Computed values

1. orthorhombic CdHg₃S₃Te (Pmm2, orthorhombic): GGA-PBEsol V/N 22 Å³ per atom
2. hexagonal ScTi₆W (P-6m2, hexagonal): r2SCAN+rVV10 (remark: doubtful: it includes the strain energy of another functional's geometry) E_form 0.1 eV/atom
3. monoclinic Ta₂As₃P (Cm, monoclinic), -2% uniaxial strain along [001]: PET-OMat-S (machine-learned potential) (remark: without LO-TO splitting) top zone-centre optical mode 322 cm-1
4. orthorhombic MnCoPdNi (Pmm2, orthorhombic), -3% biaxial strain in the (001) plane: GGA-PBE unit cell dimension a 2.601 Å, b lattice parameter 3.498 Å, cell length c 5.456 Å, density ρ 9.332 g cm⁻³, mean NN distance 2.501 Å, minimum first-shell distance around Pd 2.601 Å